Calculated properties

crystal	symmetry	system	method	remark	result
Mg2ZrTiN4	P2/m	neutral N vacancy (next to 3 Mg, 1 Ti and 2 Zr), 48-atom cell	PBEsol	-	calculated largest energy gap near the Fermi level 0.733 eV; calculated gap between the highest occupied and lowest unoccupied levels 0.000 eV
UCuSb2	P4/nmm	(100) surface, 4.3 Å film	PBEsol	-	density of states within about 0.2 eV of the Fermi energy 2.173 states/eV per atom; spin polarisation in the vicinity of the Fermi level 67.35 %; largest single-site spin moment (m_max) 1.917 μ_B
ZrCuSn(010) surface	Pnma	6.5 Å thick film	LDA	doubtful: it includes the strain energy of another functional's geometry	E_surf 1.91 J/m2
ruthenium triiodide (RuI3)	P-31m	-	rVV10	-	density of states within about 0.4 eV of the Fermi energy 1.030 states/eV per atom; spin polarisation in the vicinity of the Fermi level -26.78 %; largest single-site spin moment (m_max) 0.516 μ_B
LaYPt4Ni6	Immm	-	PET-OMat-S (machine-learned potential)	-	cell volume per atom 16.0 Å3/atom
Sm2Mo2C3	C2/m	-	r2SCAN	-	magnetic moment per atom 1.59 μB per atom
MgY2Rh3	P-3m1	-	PBEsol	without LO-TO splitting	highest Γ-point phonon frequency 265 cm-1
Pd3Cu3In2	Pmmm	lead substituting for indium (Pb_In), 1 out of 8	BEEF-vdW	-	density of states within about 0.4 eV of the Fermi energy 0.360 states/eV per atom
ScZrCu10	Pmmm	neutral copper vacancy (V_Cu) (site 1 of 5), 24-atom simulation cell	r2SCAN+SOC	-	density of states within about 0.4 eV of the Fermi energy 0.596 states/eV per atom
Cu12GaGe3	Fmm2	-	PBEsol	doubtful	ΔH_mix relative to Cu3Ge (Pmmn) and Cu3Ga (Pmmn) 0.931 meV atom⁻¹
Ag12Zn3Ga	P4/mmm	neutral zinc on the silver site (Zn_Ag) (site 3 of 5), 32-atom cell, chemical potentials of the pure elements	PET-OMat-S (machine-learned potential)	-	E_f 0.01 eV
PtAu3In2	C2/m	neutral gold vacancy (V_Au) (12-fold site), 36-atom cell, chemical potentials of the pure elements	PBEsol	-	E_f 0.39 eV
CrAl4	I4/m	-	PBEsol	-	B0 119 GPa
Ir4CoAl5	P4/mmm	(110) surface, 4.2 Å film	r2SCAN	-	work function φ 4.94 eV
HfZn3Ga3	R-3m	-	vdW-DF3-opt2	doubtful: it includes the strain energy of another functional's geometry	heat of formation -0.18 eV/atom
IrCo7	Fm-3m	-	r2SCAN	-	density of states within about 0.4 eV of the Fermi energy 0.765 states/eV per atom; spin polarisation in the vicinity of the Fermi level -64.09 %; largest single-site spin moment (m_max) 1.969 μ_B